{"formula": "F6RaRb", "sg": "P-3", "xc": "r2SCAN", "relative energy vs. Pm-3 ordering [meV/atom]": -93.39}